Crystal; Symmetry; Case; Method; Remark; Result
TlNO₂; #152; (10-10) face, thickness t = 15.9 Å; r2SCAN meta-GGA; -; electron affinity χ 3.65 eV
Sc₅Sb₃AsS; #44; -; r2SCAN meta-GGA; -; "near-Fermi-level density of states (DOS, window half-width ≈ 0.4 eV) 0.263 states/eV per atom; ΔH_mix relative to Sc₅As₄S (Immm) and Sc₅Sb₄S (Immm) 24.86 meV atom⁻¹"
CuHg₂BS₄; #5; -; DFT (PBEsol); -; calculated electronic band gap 0.27 eV
RuIrO₄; #109; -; DFT-LDA; doubtful: it includes the strain energy of another functional's geometry; formation energy per atom -1.30 eV per atom
GeS2; P42/nmc; Cu substituting for Ge, 1 in 8; SCAN+rVV10; doubtful: the moment doesn't fit the electron count, so bands are partly filled on this k-mesh; "net magnetic moment of the simulation cell (spin only) 1.446 μ_B; largest local magnetic moment (spin contribution) 0.231 μ_B"
HfZr₂NbN₄; #123; substitutional Na impurity at the Zr site (NaZr), 1 out of 8; r2SCAN+SOC; doubtful; substitution energy E_sub 2.00 eV
FeCo₆Pd₂; #12; -; PBEsol+DMFT; -; "largest screened d-shell local moment in the paramagnetic phase 2.554 μ_B; largest unscreened (instantaneous) d-shell local moment 2.783 μ_B"
FeAlGe; I4mm; Sn substituting for Ge, 1 in 9; DFT-LDA; -; "near-Fermi-level density of states (DOS, window half-width ≈ 0.4 eV) 0.383 states/eV per atom; spin polarization near the Fermi level 5.16 %; net magnetic moment of the simulation cell (spin only) 8.819 μ_B; largest local magnetic moment (spin contribution) 1.111 μ_B"
Al5As2Sb3; R3m; neutral As-on-Sb antisite (site 2 of 3), 40-atom cell, from the pure elements; SevenNet-0 (machine-learned potential); -; formation enthalpy -0.61 eV
MgSe; #8; -; r2SCAN meta-GGA; -; average volume per atom 26.2 Å³/atom
YbPd₂Pt; #123; -; DFT-LDA; -; "near-Fermi-level density of states (DOS, window half-width ≈ 0.4 eV) 0.791 states/eV per atom; ΔH_mix relative to YbPt₃ (Pm-3m) and YbPd₃ (Pm-3m) -3.515 meV atom⁻¹"
Na2MgH4Se2O10; P-1; Ca substituting for Na, 1 in 4; r2SCAN meta-GGA; -; "unit cell dimension a 5.602 Å; b 5.866 Å; lattice parameter c 7.269 Å; average nearest-neighbor distance at the 11-coordinate dopant site 2.644 Å; lattice volume change on a per-atom basis 1.163 %"
In₅Al₂Sb₇; #8; substitutional Cd impurity at the In site (CdIn) (site 1 of 5), 1 out of 15; HSE06 hybrid DFT; -; "calculated largest eigenvalue gap in the neighborhood of the Fermi level 0.616 eV; calculated HOMO-LUMO gap 0.000 eV"
MnAu₂Ag; #119; -; DFT-LDA; -; average volume per atom 15.8 Å³/atom
SnO; Pca21; sheet, 1 layer; r2SCAN+SOC; -; mh* (harmonic average over directions) 0.932 m_0
Mn₂Ni₄Zn₃; #12; (100) face, thickness t = 11.2 Å; r2SCAN meta-GGA; -; "near-Fermi-level density of states (DOS, window half-width ≈ 0.2 eV) 0.480 states/eV per atom; spin polarization near the Fermi level -25.49 %; largest local magnetic moment (spin contribution) 4.012 μ_B"